Computed values

Within HSE06 on r2SCAN geometries, an O atom (bonded to 1 In and 3 Zn at 1.93 to 2.34 Å) in a-InGaZnO$_4$ model prepared by cooling at 270 K/ps (defect-free, melt-quenched sample 6) (remark: such values missed their lab check; a learned potential made the glass) is found to have a ¹⁷O quadrupolar coupling constant C_Q of 2.70 MHz.